Simulation summary

HLE17 predicts that AuK₂As (space group Cmcm, No. 63) has a CBM effective mass of 0.48 m0.

r²SCAN predicts that GaYOSe₂ (space group P4/nmm, No. 129) has a CBM effective mass of 0.99 m0.

HSE06 predicts that Ca2P2O7 (space group C2/m) has a CBM effective mass of 0.51 m0.

PBEsol predicts that Zn₅Be₂S₄Se₃ (space group R3m, No. 160) has a CBM effective mass of 0.19 m0.

PBEsol predicts that CaC₄Se₄ (space group I4₁/amd, No. 141) (remark: doubtful) has a CBM effective mass of 0.56 m0.

rev-vdW-DF2 predicts that H2Ba2SOI2 (space group Cm) has a CBM effective mass of 0.82 m0.

LDA predicts that RbLiCl2 (space group P4/nmm) has a CBM effective mass of 0.42 m0.

HISS predicts that In₄HgAs₄Se (space group R3m, No. 160) has a CBM effective mass of 0.04 m0.